First-principles data

Task: estimate the HSE06 result for chlorine substituting for oxygen in amorphous InGaZnO4 (remark: a learned potential made the glass; not checked against measurements; a lower hop is often missed; one hop doesn't show how mobile it is).
Answer: σ over sites of the minimum single-hop migration barrier, Cl at q = +1 0.88 eV